Simulation summary

PBEsol run on (1 1 0)-oriented La1 Mg1 Si2 surface (I4₁/amd), 6.0-Å-thick slab finished: vacuum work function = 3.57 eV
r²SCAN+rVV10 run on (1 0 0)-oriented Ir4 Ni1 Ru4 surface (I4/mmm), 8.0-Å-thick slab finished: vacuum work function = 4.69 eV
r²SCAN run on Sr2N2F (C2/c), (010) surface, 4.2 Å film finished: vacuum work function = 2.09 eV
LDA run on (1 0 0)-oriented Al2 Au1 Zr1 surface (Cmcm), 10.2-Å-thick slab finished: vacuum work function = 4.56 eV
HSE06 run on La1 Mg2 Sn2 Zn2, (112̄0) slab, thickness ≈ 9 Å, indices referred to the ordered cell, In substituted for the outermost Mg finished: vacuum work function = 3.85 eV
r²SCAN run on GeAsSe, Te substituting for As in a sheet, 1 in 12 (remark: doubtful) finished: vacuum work function = 4.00 eV
vdW-DF2 run on (1 0 0)-oriented Nb2 Pd1 surface (Fmmm), 5.4-Å-thick slab finished: vacuum work function = 3.84 eV
MS-B86bl run on Sc3SeS2 (Immm), (001) surface, 11.1 Å film finished: vacuum work function = 2.64 eV
r²SCAN run on (1 0 0)-oriented Bi1 Os1 Se1 surface (P2₁/c), 12.0-Å-thick slab (remark: doubtful) finished: vacuum work function = 4.52 eV
HSE06 run on (1 0 0)-oriented La2 Pd1 Rh2 surface (Immm), 6.9-Å-thick slab finished: vacuum work function = 3.02 eV
r²SCAN+rVV10 run on Sc4PdNi3 (R-3m), (10-10) surface, 6.5 Å film finished: vacuum work function = 3.43 eV
r²SCAN+SOC run on (1 0 0)-oriented Ag2 In1 Zn1 surface (I4/mmm), 8.3-Å-thick slab finished: vacuum work function = 4.31 eV